DFT results

[r²SCAN] alpha-Gd2S3: max. atomic moment = 6.98 Bohr magnetons, magnetization = 0.00 T, energetic preference for ferromagnetism over the lowest-lying alternative ordering = -4 meV per magnetic atom
[r²SCAN] mu-YBO3(33-1) surface (C2/c): E_surf = 0.8 J/m^2
[r²SCAN] tetragonal RbNa2Th6Mg8P8N6H (I4/mmm): modulus of rigidity (G) = 34 GPa, modulus of elasticity in tension = 86 GPa
[r²SCAN] hexagonal Hf2ZrNbWC5 (P63mc): modulus of rigidity (G) = 202 GPa, modulus of elasticity in tension = 490 GPa
[r²SCAN] monoclinic TcCu49Ge6 (Pm): V/N = 12 Å3/atom
[HSE] Si(CN2)2 (Pn-3m): theoretical Eg = 5.6 eV
[band alignment in G0W0 (on r2SCAN's bands)] monoclinic Na2AsSe2S(110) surface (C2/m) (remark: the crystal distorts in a learned potential): G0W0 ionization potential of the most stable surface = 6.28 eV, G0W0 electron affinity = 3.36 eV
[r²SCAN] monoclinic Ni5Pt4 (C2/m): modulus of rigidity (G) = 90 GPa, modulus of elasticity in tension = 237 GPa
[r²SCAN] monoclinic NaLi2Hg2Zn7In3S15 (Cm): V/N = 20 Å3/atom
[HSE] RbLiBa2Hg2Se2S2F2 (C2/m): theoretical min. direct gap = 2.07 eV
[r²SCAN] cubic AcAs (Fm-3m): formation energy from the elements = -1.8 eV atom⁻¹
[r2SCAN+rVV10] CsCu2NbSe2S2 (P-4): V/N = 30 Å3/atom
[r²SCAN] FeCoSi2 (P21), (10-2) surface: E_surf = 2.2 J/m^2
[r²SCAN] tetragonal Ra2Nb4O7 (I4/mmm): modulus of rigidity (G) = 78 GPa, modulus of elasticity in tension = 200 GPa
[r²SCAN] OsAsP (Pbca): energy cost of the most favourable interchange of two atoms of different species = 2.08 eV
[derived from the study of a defect (r2SCAN, against HSE06's band edges), and from the study of self-trapping (r2SCAN, with the carrier's self-interaction removed)] monoclinic Sr2Sc2O5 (C2/m): energy cost of replacing a hole with a proton = -0.99 eV